Calculated properties

In the lab, Ni2TiSn (Fm-3m) shows a density of 8.35 g/cm³ (AlCu2Mn type, powder, X-ray density). DFT-r2SCAN gives full-Heusler Ni$_{2}$TiSn a crystal density of 8.45 g cm⁻³, an E$_{hull}$ (compound itself excluded from the hull) of 55 meV atom⁻¹, a cohesive energy E$_{c}$ of 4.74 eV/atom and a total density of states (TDOS) at E$_{F}$ of 0.58 per eV per atom. r²SCAN+rVV10 predicts that Rb$_{5}$As$_{2}$Br$_{2}$ (C2/m, no. 12) has a crystal density of 3.59 g cm⁻³, an E$_{hull}$ (compound itself excluded from the hull) of 55 meV atom⁻¹, a cohesive energy E$_{c}$ of 2.59 eV/atom and a total density of states (TDOS) at E$_{F}$ of 0.22 per eV per atom. DFT-r2SCAN predicts that NbAu3 (P4/mmm) has a crystal density of 16.23 g cm⁻³, an E$_{hull}$ (compound itself excluded from the hull) of 3 meV atom⁻¹, a cohesive energy E$_{c}$ of 4.30 eV/atom and a total density of states (TDOS) at E$_{F}$ of 0.53 per eV per atom. r²SCAN+rVV10 predicts that RhRu$_{11}$O$_{48}$ (C2, no. 5) has a K$_{0}$ of 17 GPa. DFT-r2SCAN predicts that the (010) surface of Gd11Al20SbO48 (F222) (remark: may be polar) has a specific surface energy of 1.87 J/m^2. G0W0 with spin-orbit coupling gives CdAl$_{3}$Sb$_{3}$Te (R3m, no. 160) a computed band-gap energy of 1.92 eV. DFT-r2SCAN gives a dilute Hf solute in TaRu$_{7}$ (P$\bar{6}$m2, no. 187) a Hf solution enthalpy of -0.78 eV, a solution enthalpy ΔH$_{sol}$ of Hf at the solid solubility limit of 0.95 eV and a change in crystal volume on incorporating a single hafnium impurity of 2.2 Å^3. r²SCAN+rVV10 predicts that Nb$_{3}$Ga$_{2}$ (P4/mbm, no. 127) has an elongation of the equilibrium crystal habit of 1, a Wulff shape flatness of 1, a relative area of the most exposed facet family in the Wulff construction of 49 %, a ⟨γ⟩_Wulff of 2.619 J/m^2, a formation energy of a 5 nm nanoparticle of -0.124 eV/atom and a sphericity of the Wulff shape of 0.96. DFT-r2SCAN predicts that the (10-1) surface of Cd15Be8RuO24 (P1) (remark: may be polar) has a specific surface energy of 0.94 J/m^2. DFT-PBEsol gives SrNb$_{4}$O$_{6}$ (P4/mmm, no. 123) a K$_{0}$ of 209 GPa. DFT-HSE06 predicts that Cu$_{2}$CdGeSe$_{3}$S (Cm, no. 8) has a computed direct band gap of 1.05 eV and a computed band gap including spin-orbit coupling of 1.01 eV. HSE06 with spin-orbit coupling where it matters, at 300 K predicts that SrSnS3 (Pnma) has a HSE06 hole DOS mass of 3.21 m_e. DFT-r2SCAN predicts that Ca$_{47}$VSn$_{16}$O$_{16}$ (I4/mmm, no. 139) has a modulus of rigidity (G) of 52 GPa and a Young's modulus E of 121 GPa. DFT-r2SCAN gives YCu$_{4}$Au$_{8}$ (I4/mmm, no. 139) a volume of 16.6 Å³ per atom. r²SCAN+rVV10 gives Rb2W(O2)4 (P21/c) a CBM effective mass of 16.17 m_e. HSE06 with spin-orbit coupling where it matters, averaged at 300 K, over all directions predicts that AgCu$_{3}$Al$_{4}$Se$_{8}$ (P1, no. 1) has an average effective mass of holes with the HSE06 hybrid functional of 0.87 m_e. DFT-r2SCAN gives MnFe2Sn3 (Cmmm) a volume of 18.8 Å³ per atom. RPBE gives the (110) facet of Co$_{9}$Ge$_{4}$B$_{2}$ (I$\bar{4}$2m, no. 121) (slab: large) an oxygen adsorption energy calculated with the RPBE functional of 0.058 eV. DFT-r2SCAN predicts that Sr$_{2}$Au$_{3}$In$_{6}$ (P$\bar{6}$2m, no. 189) has a volume of 26.0 Å³ per atom. DFT-HSE06 gives BaCo$_{4}$O$_{8}$ (R$\bar{3}$m, no. 166) a computed direct band gap of 2.47 eV, a crystal density of 4.91 g cm⁻³ and an E$_{hull}$ (compound itself excluded from the hull) of 45 meV atom⁻¹. PET-MAD, on structures that it relaxed and DFT didn't gives the (11$\bar{2}$0) facet of Ti$_{2}$TaMo$_{2}$ (R$\bar{3}$m, no. 166) (remark: on (11−20), O next to Ti, H to Ta and Ti) a H$_{2}$O dissociation barrier from the adsorbed state, with energies and relaxed structures from a machine-learned interatomic potential of 0.29 eV and an E$_{TS}$ for H$_{2}$O dissociation (relaxed and evaluated with an ML potential) of -0.533 eV. DFT-r2SCAN gives YAl2Ge2 (P-3m1) a crystal density of 4.62 g cm⁻³, an E$_{hull}$ (compound itself excluded from the hull) of -22 meV atom⁻¹, a cohesive energy E$_{c}$ of 4.30 eV/atom and a total density of states (TDOS) at E$_{F}$ of 0.29 per eV per atom. As measured, V3Si (Pm-3n) has a bulk modulus of 176.37 GPa (298 K, adiabatic). r²SCAN+rVV10 predicts that A15 V3Si (Pm-3n) has a K$_{0}$ of 210 GPa. DFT-r2SCAN predicts that Ir₂PrB₂ (Fddd) (remark: 4f moments left out) has a net spin moment of 0.00 μB per atom.